Simulation summary

MACE-MPA-0 (machine-learned potential) gives a neutral Si-site vacancy (site 4 of 4) in C₅Si₄Ti (Cm, monoclinic) (supercell size: 30 atoms, reference: pure elements) an E_f of 5.89 eV.
r2SCAN-L predicts that a neutral Sn vacancy (next to 1 Ge and 3 Sn) in Sn3Ge3Si2 (R3m) (32-atom cell, from the pure elements) (remark: doubtful: it includes the strain energy of another functional's geometry) has an E_f of 0.21 eV.